DFT results

GaK3Sb2(010) [No. 72] was studied in r2SCAN+rVV10, where its surface energy σ equals 0.2 J/m^2.
Fe2Pd7(0001) [No. 162] was studied in DFT-r2SCAN, where its workfunction equals 4.8 eV.
Within r2SCAN+rVV10, cubic antiperovskite Ca3NSb is found to have a magnetic moment per atom of 0.0 Bohr magnetons per atom.
Within DFT-r2SCAN, BBiO3 [No. 167] is found to have a compression modulus of 132 GPa.